crystal	case	method	remark	TS energy shift, covered minus clean surface, gas-referenced [eV]
reaction TiCpCl3* + Si* → TiCpCl2* + SiCl* on Si-terminated C54-TiSi2(111) precovered with 8.8 Si per nm²	1.82 nm² cell	rev-vdW-DF2	this method missed its lab check on clean surfaces' barriers; the saddle has no imaginary mode on a rigid slab; the surface itself rearranges; the search may have missed a lower arrangement of the layer; the clean surface's cell may differ in width; the clean surface's value is doubtful	0.29
reaction Cu(hfac)(cod)* + H* → Cu(cod)* + Hhfac* on Al-terminated θ-CuAl2(001) precovered with 13.7 H per nm²	1.83 nm² cell, Hhfac: hexafluoroacetylacetone (enol), cod: 1,5-cyclooctadiene, hfac: hexafluoroacetylacetonate	r²SCAN+rVV10//rev-vdW-DF2	the same calculation in rev-vdW-DF2 missed its lab check on clean surfaces' barriers; the surface itself rearranges; the layer rearranges into a higher form than its reference, and a lower one may exist; may include a further rebuilding of the surface; the clean surface was searched harder than the layer; only an estimate, as no saddle converged; it binds differently on the clean surface; the clean surface's cell may differ in width; the clean surface's value is doubtful	1.49
H2* → 2 H* on Al/Ni-terminated NiAl(110) with 14.9 H atoms per nm² preadsorbed	0.94 nm² cell	r²SCAN+rVV10//rev-vdW-DF2	the same calculation in rev-vdW-DF2 missed its lab check on clean surfaces' barriers; DFT didn't follow the whole path; it binds differently on the clean surface	0.30
the reaction Si2H6* → SiH3SiH2* + H* on Si-terminated MnP-type RhSi(011) (axes b < a < c) precovered with 12.6 Si per nm²	1.58 nm² cell	rev-vdW-DF2	this method missed its lab check on clean surfaces' barriers; the search may have missed a lower arrangement of the layer; the clean surface was searched harder than the layer; it binds differently on the clean surface	0.75
the reaction HCOOH* → COOH* + H* on Ru(10-15) precovered with 1.2 dmbd per nm²	1.69 nm² cell, dmbd: 2,3-dimethylbutadiene	RPBE//rev-vdW-DF2	the clean surface was searched harder than the layer; the clean surface's cell may differ in width; the clean surface's value is doubtful	0.27
reaction MoH2Cp2* → MoHCp2* + H* on Si-terminated tetragonal MoSi2(112) precovered with 4.8 CH3 per nm²	1.65 nm² cell	rev-vdW-DF2	this method missed its lab check on clean surfaces' barriers; the surface itself rearranges; the layer rearranges into a higher form than its reference, and a lower one may exist; the clean surface was searched harder than the layer; it binds differently on the clean surface	1.41
H transfer from adsorbed (CH3)3CNH2 to the surface, leaving adsorbed CH3C(CH2)(CH3)NH2, on Ir(111) already bearing 1.9 MeCp ligands per square nanometer	1.61 nm² cell	r²SCAN+rVV10//rev-vdW-DF2	the same calculation in rev-vdW-DF2 missed its lab check on clean surfaces' barriers; the clean surface's cell may differ in width	0.56
the reaction Al(CH3)2Cl* → Al(CH3)Cl* + CH3* on Al-terminated RuAl(100) precovered with 2.5 acac per nm²	1.61 nm² cell, acac: acetylacetonate	rev-vdW-DF2	this method missed its lab check on clean surfaces' barriers; the saddle has no imaginary mode on a rigid slab; it binds differently on the clean surface; the clean surface's cell may differ in width	0.10
Ni(CO)4* → Ni(CO)3* + CO* on the (111) face of NiSi, Ni/Si-terminated, with 4.3 I nm⁻² preadsorbed	1.16 nm² cell	rev-vdW-DF2	this method missed its lab check on clean surfaces' barriers; it binds differently on the clean surface; the clean surface's value is doubtful	1.06
I transfer from adsorbed CH3CH2I to the surface, leaving adsorbed C2H5, on Rh(111) already bearing 1.9 MeCp ligands per square nanometer	1.57 nm² cell	rev-vdW-DF2	this method missed its lab check on clean surfaces' barriers; the clean surface's cell may differ in width	0.16
bond-breaking step MoOCl4* → MoCl4* + oxygen adatom on molybdenum (110) with a preadsorbed CO density of 5.3 nm⁻²	1.12 nm² cell	optB88-vdW//rev-vdW-DF2	the same calculation in rev-vdW-DF2 missed its lab check on clean surfaces' barriers; the saddle has no imaginary mode on a rigid slab; the layer rearranges into a higher form than its reference, and a lower one may exist; further bonds break past the saddle; the top lies below the separated reactants or products	0.64
elementary step NiCl2* → NiCl* + Cl* on the Si termination of NiSi2(111) at 6.1 nm⁻² I precoverage	1.15 nm² cell	rev-vdW-DF2	this method missed its lab check on clean surfaces' barriers; further bonds break past the saddle	0.27
reaction Co(Me-amd)2* → Co(CH3NC(CH2)NCH3)(Me-amd)* + H* on Si-terminated CoSi2(111) precovered with 6.1 Co per nm²	1.49 nm² cell, Me-amd: N,N'-dimethylacetamidinate	optB88-vdW//rev-vdW-DF2	the same calculation in rev-vdW-DF2 missed its lab check on clean surfaces' barriers; the program warned about an electronic state; the clean surface was searched harder than the layer; it binds differently on the clean surface	-0.26
reaction SiH3CH3* → SiH2CH3* + H* on Si-terminated PtSi(011) (axes b < a < c) precovered with 3.8 CH3 per nm²	1.58 nm² cell	RPBE//rev-vdW-DF2	it binds differently on the clean surface	0.40
elementary step AlF3* → AlF2* + F* on the Al termination of Al3Ta(110) at 8.6 nm⁻² C precoverage	1.4 nm² cell	rev-vdW-DF2	this method missed its lab check on clean surfaces' barriers; the layer has a lower arrangement that the search missed; the surface itself rearranges; counts from the reactant's rearranged layer; the top may be too high, as its layer is in a higher form than the reactant's; may include a further rebuilding of the surface; it binds differently on the clean surface	-0.77
Si3H8* → SiH3SiHSiH3* + H* step on Si-terminated NbSi2(10-12) at a CH3 precoverage of 7.8 nm⁻²	1.53 nm² cell	r²SCAN+rVV10//rev-vdW-DF2	the same calculation in rev-vdW-DF2 missed its lab check on clean surfaces' barriers; the barrier may be too high, as the path starts above the reactants' lowest state; the surface itself rearranges; the layer rearranges into a higher form than its reference, and a lower one may exist; may include a further rebuilding of the surface; it binds differently on the clean surface	2.58
Ta(CH3)3Cl2(ads) → Ta(CH3)2Cl2(ads) + CH3(ads) on the Si-terminated (10-12) surface of TaSi2 at a CH3 precoverage of 6.5 nm⁻²	1.53 nm² cell	rev-vdW-DF2	this method missed its lab check on clean surfaces' barriers; the surface itself rearranges; the layer rearranges into a higher form than its reference, and a lower one may exist; it binds differently on the clean surface	1.77
the reaction RhCl3* → RhCl2* + Cl* on Al/Rh-terminated RhAl(110) precovered with 7.9 CH3 per nm²	1.01 nm² cell	RPBE//rev-vdW-DF2	-	3.92
SiBr4(ads) → SiBr3(ads) + Br(ads) on Mo3Si(110) (Si termination, Si precoverage 11.8 nm⁻²)	1.35 nm² cell	optB88-vdW//rev-vdW-DF2	the same calculation in rev-vdW-DF2 missed its lab check on clean surfaces' barriers; the saddle is mainly another motion than the bond's breaking; it binds differently on the clean surface; the clean surface's value is doubtful	0.35